Simulation summary

formula & case & functional & remark & result \\
\hline
F occupying the oxygen site in amorphous 3:2:1 In-Ga-Zn oxide & 3-fold O site, pre-defect distances 1.85/1.88 Å to Ga and 2.20 Å to In & HSE06 (relaxed in HSE06) & a learned potential made the glass; not checked against measurements; one site in one model & reaction energy ΔE for V_O (charge 0) + ½F2 → filled site (charge +1) with EF at the conduction band minimum (negative if favourable) -4.68 eV; reaction energy ΔE for V_O (charge +2) + ½F2 → filled site (charge +1) with EF at the conduction band minimum (negative if favourable) -4.04 eV \\
substitutional N at the O site in amorphous InGaZnO4 & O site originally coordinated by Ga (1.89 Å), two Zn (2.07 and 2.15 Å) and In (2.13 Å) & HSE06 & a learned potential made the glass; not checked against measurements, and a related check on crystals missed; one site in one model & reaction energy ΔE for V_O (charge 0) + ½N2 → filled site (charge -1) with EF at the conduction band minimum (negative if favourable) 0.69 eV; reaction energy ΔE for V_O (charge +2) + ½N2 → filled site (charge -1) with EF at the conduction band minimum (negative if favourable) 1.12 eV \\
N_O in amorphous In-Ga oxide (In:Ga = 3:1) & 3-fold O site, pre-defect distances 1.84/1.88 Å to Ga and 2.18 Å to In & DD-PBE0 & a learned potential made the glass; not checked against measurements, and a related check on crystals missed; one site in one model & reaction energy ΔE for V_O (charge 0) + ½N2 → filled site (charge -1) with EF at the conduction band minimum (negative if favourable) -0.13 eV; reaction energy ΔE for V_O (charge +2) + ½N2 → filled site (charge -1) with EF at the conduction band minimum (negative if favourable) -0.54 eV \\
Cl occupying the oxygen site in amorphous 4:1:1 In-Ga-Zn oxide & parent site O, CN = 4: Zn (1.96 Å), In (2.09, 2.14, 2.20 Å) & DD-PBE0 & a learned potential made the glass; not checked against measurements; one site in one model; includes a lasting rearrangement of the glass & reaction energy ΔE for V_O (charge 0) + ½Cl2 → filled site (charge +1) with EF at the conduction band minimum (negative if favourable) -1.58 eV; reaction energy ΔE for V_O (charge +2) + ½Cl2 → filled site (charge +1) with EF at the conduction band minimum (negative if favourable) -1.54 eV \\
N_O in amorphous In-Ga oxide (In:Ga = 2:1) & first coordination shell of the O site before defect formation: Ga 1.85 Å, In 2.17 Å, In 2.18 Å, Ga 2.23 Å & HSE06 (relaxed in HSE06) & a learned potential made the glass; not checked against measurements, and a related check on crystals missed; one site in one model & reaction energy ΔE for V_O (charge 0) + ½N2 → filled site (charge -1) with EF at the conduction band minimum (negative if favourable) 0.20 eV; reaction energy ΔE for V_O (charge +2) + ½N2 → filled site (charge -1) with EF at the conduction band minimum (negative if favourable) 0.81 eV \\
F_O in amorphous Ga-Zn oxide (Ga:Zn = 1:5) & O site, first-shell Zn at 1.96, 2.00, 2.02 and 2.03 Å in the undefected cell & r2SCAN & a learned potential made the glass; not checked against measurements; one site in one model & reaction energy ΔE for V_O (charge 0) + ½F2 → filled site (charge +1) with EF at the conduction band minimum (negative if favourable) -4.27 eV; reaction energy ΔE for V_O (charge +2) + ½F2 → filled site (charge +1) with EF at the conduction band minimum (negative if favourable) -4.97 eV \\
N occupying the oxygen site in amorphous 2:3:1 In-Ga-Zn oxide & 3-fold O site, pre-defect distances 1.84/1.85 Å to Ga and 2.16 Å to In & HISS & a learned potential made the glass; not checked against measurements, and a related check on crystals missed; one site in one model & reaction energy ΔE for V_O (charge 0) + ½N2 → filled site (charge -1) with EF at the conduction band minimum (negative if favourable) -1.11 eV; reaction energy ΔE for V_O (charge +2) + ½N2 → filled site (charge -1) with EF at the conduction band minimum (negative if favourable) -2.13 eV \\
F on O's site in amorphous In2O3 & at an O site originally bonded to In at 2.06 Å, In at 2.13 Å, In at 2.21 Å, In at 2.44 Å & HSE06 & a learned potential made the glass; not checked against measurements; one site in one model & reaction energy ΔE for V_O (charge 0) + ½F2 → filled site (charge +1) with EF at the conduction band minimum (negative if favourable) -4.36 eV \\
Cl on O's site in amorphous Ga-Zn oxide (Ga:Zn = 1:1) & at an O site originally bonded to Ga at 1.84 Å, Ga at 1.89 Å, Zn at 1.91 Å & HSE06 & a learned potential made the glass; not checked against measurements; one site in one model & reaction energy ΔE for V_O (charge 0) + ½Cl2 → filled site (charge +1) with EF at the conduction band minimum (negative if favourable) -1.16 eV; reaction energy ΔE for V_O (charge +2) + ½Cl2 → filled site (charge +1) with EF at the conduction band minimum (negative if favourable) -2.60 eV \\
N occupying the oxygen site in amorphous 3:1:1 In-Ga-Zn oxide & first coordination shell of the O site before defect formation: Ga 1.86 Å, Zn 2.06 Å, In 2.34 Å, In 2.48 Å & HSE06 (relaxed in HSE06) & a learned potential made the glass; not checked against measurements, and a related check on crystals missed; one site in one model & reaction energy ΔE for V_O (charge 0) + ½N2 → filled site (charge -1) with EF at the conduction band minimum (negative if favourable) 0.67 eV; reaction energy ΔE for V_O (charge +2) + ½N2 → filled site (charge -1) with EF at the conduction band minimum (negative if favourable) 2.34 eV \\
F occupying the oxygen site in amorphous 1:3:6 In-Ga-Zn oxide & parent site O, CN = 4: Ga (1.83 Å), Zn (1.94, 1.94, 2.40 Å) & DD-PBE0 & a learned potential made the glass; not checked against measurements; one site in one model & reaction energy ΔE for V_O (charge 0) + ½F2 → filled site (charge +1) with EF at the conduction band minimum (negative if favourable) -3.60 eV; reaction energy ΔE for V_O (charge +2) + ½F2 → filled site (charge +1) with EF at the conduction band minimum (negative if favourable) -5.00 eV \\
Cl occupying the oxygen site in amorphous 1:4:1 In-Ga-Zn oxide & oxygen position formerly bound to gallium (1.82 Å), zinc (1.96 Å) and indium (2.08 Å) & HSE06 & a learned potential made the glass; not checked against measurements; one site in one model & reaction energy ΔE for V_O (charge 0) + ½Cl2 → filled site (charge +1) with EF at the conduction band minimum (negative if favourable) -1.11 eV; reaction energy ΔE for V_O (charge +2) + ½Cl2 → filled site (charge +1) with EF at the conduction band minimum (negative if favourable) -2.82 eV \\
N_O in amorphous Ga-Zn oxide (Ga:Zn = 5:1) & at an O site with original Ga–O bonds of 1.90 and 1.92 Å and Zn–O bonds of 2.01 and 2.12 Å & r2SCAN & a learned potential made the glass; not checked against measurements, and a related check on crystals missed; one site in one model & reaction energy ΔE for V_O (charge 0) + ½N2 → filled site (charge -1) with EF at the conduction band minimum (negative if favourable) -0.64 eV; reaction energy ΔE for V_O (charge +2) + ½N2 → filled site (charge -1) with EF at the conduction band minimum (negative if favourable) -1.74 eV \\
F_O in amorphous In-Zn oxide (In:Zn = 1:3) & O site originally coordinated by three Zn at 1.98, 2.03 and 2.04 Å and one In at 2.06 Å & HISS & a learned potential made the glass; not checked against measurements; one site in one model & reaction energy ΔE for V_O (charge 0) + ½F2 → filled site (charge +1) with EF at the conduction band minimum (negative if favourable) -4.78 eV; reaction energy ΔE for V_O (charge +2) + ½F2 → filled site (charge +1) with EF at the conduction band minimum (negative if favourable) -4.71 eV \\
F on O's site in amorphous In-Ga-Zn oxide (In:Ga:Zn = 2:1:3) & at an O site originally bonded to Ga at 1.87 Å, Zn at 1.97 Å, Zn at 2.02 Å, Zn at 2.20 Å & HSE06 (relaxed in HSE06) & a learned potential made the glass; not checked against measurements; one site in one model & reaction energy ΔE for V_O (charge 0) + ½F2 → filled site (charge +1) with EF at the conduction band minimum (negative if favourable) -4.99 eV; reaction energy ΔE for V_O (charge +2) + ½F2 → filled site (charge +1) with EF at the conduction band minimum (negative if favourable) -4.19 eV \\
N_O in amorphous In-Zn oxide (In:Zn = 5:1) & at an O site with original Zn–O bonds of 1.97 and 2.01 Å and In–O bonds of 2.16 and 2.18 Å & r2SCAN & a learned potential made the glass; not checked against measurements, and a related check on crystals missed; one site in one model & reaction energy ΔE for V_O (charge 0) + ½N2 → filled site (charge -1) with EF at the conduction band minimum (negative if favourable) 0.48 eV; reaction energy ΔE for V_O (charge +2) + ½N2 → filled site (charge -1) with EF at the conduction band minimum (negative if favourable) 2.00 eV \\
Cl occupying the oxygen site in amorphous 1:1:2 In-Ga-Zn oxide & O position, pre-defect bond distances (Å): 1.98 (Zn), 2.11 (In), 2.13 (Zn), 2.21 (In) & HISS & a learned potential made the glass; not checked against measurements; one site in one model & reaction energy ΔE for V_O (charge 0) + ½Cl2 → filled site (charge +1) with EF at the conduction band minimum (negative if favourable) -1.77 eV; reaction energy ΔE for V_O (charge +2) + ½Cl2 → filled site (charge +1) with EF at the conduction band minimum (negative if favourable) -3.11 eV \\
F_O in amorphous In-Ga oxide (In:Ga = 1:2) & mean over 3 sites with 3 Ga around the replaced O & HSE06 & a learned potential made the glass; not checked against measurements & reaction energy ΔE for V_O (charge 0) + ½F2 → filled site (charge +1) with EF at the conduction band minimum (negative if favourable) -4.55 eV; reaction energy ΔE for V_O (charge +2) + ½F2 → filled site (charge +1) with EF at the conduction band minimum (negative if favourable) -4.39 eV \\
N_O in amorphous In-Zn oxide (In:Zn = 2:1) & site mean & HSE06 & a learned potential made the glass; not checked against measurements, and a related check on crystals missed & reaction energy ΔE for V_O (charge +2) + ½N2 → filled site (charge -1) with EF at the conduction band minimum (negative if favourable) 2.17 eV \\
N on O's site in amorphous In-Ga oxide (In:Ga = 1:5) & at an O site originally bonded to Ga at 1.87 Å, Ga at 1.94 Å, In at 2.16 Å & r2SCAN & a learned potential made the glass; not checked against measurements, and a related check on crystals missed; one site in one model & reaction energy ΔE for V_O (charge 0) + ½N2 → filled site (charge -1) with EF at the conduction band minimum (negative if favourable) -1.00 eV; reaction energy ΔE for V_O (charge +2) + ½N2 → filled site (charge -1) with EF at the conduction band minimum (negative if favourable) -1.43 eV \\
F occupying the oxygen site in amorphous 2:1:1 In-Ga-Zn oxide & 3-fold O site, pre-defect distances 1.86/1.90 Å to Ga and 2.05 Å to In & HSE06 (relaxed in HSE06) & a learned potential made the glass; not checked against measurements; one site in one model & reaction energy ΔE for V_O (charge 0) + ½F2 → filled site (charge +1) with EF at the conduction band minimum (negative if favourable) -4.24 eV; reaction energy ΔE for V_O (charge +2) + ½F2 → filled site (charge +1) with EF at the conduction band minimum (negative if favourable) -4.25 eV \\
N on O's site in amorphous Ga-Zn oxide (Ga:Zn = 2:1) & at an O site originally bonded to Ga at 1.84 Å, Ga at 1.86 Å, Ga at 1.87 Å & DD-PBE0 & a learned potential made the glass; not checked against measurements, and a related check on crystals missed; one site in one model & reaction energy ΔE for V_O (charge 0) + ½N2 → filled site (charge -1) with EF at the conduction band minimum (negative if favourable) -2.10 eV; reaction energy ΔE for V_O (charge +2) + ½N2 → filled site (charge -1) with EF at the conduction band minimum (negative if favourable) -4.95 eV \\
F occupying the oxygen site in amorphous 3:1:2 In-Ga-Zn oxide & 3-fold O site, pre-defect distances 1.93/1.94 Å to Zn and 2.05 Å to In & HSE06 & a learned potential made the glass; not checked against measurements; one site in one model & reaction energy ΔE for V_O (charge 0) + ½F2 → filled site (charge +1) with EF at the conduction band minimum (negative if favourable) -4.35 eV; reaction energy ΔE for V_O (charge +2) + ½F2 → filled site (charge +1) with EF at the conduction band minimum (negative if favourable) -4.56 eV \\
N_O in amorphous In-Zn oxide (In:Zn = 1:1) & O site, first-shell In at 2.10, 2.14, 2.17 and 2.18 Å in the undefected cell & HSE06 (relaxed in HSE06) & a learned potential made the glass; not checked against measurements, and a related check on crystals missed; one site in one model & reaction energy ΔE for V_O (charge 0) + ½N2 → filled site (charge -1) with EF at the conduction band minimum (negative if favourable) 0.78 eV; reaction energy ΔE for V_O (charge +2) + ½N2 → filled site (charge -1) with EF at the conduction band minimum (negative if favourable) 1.30 eV \\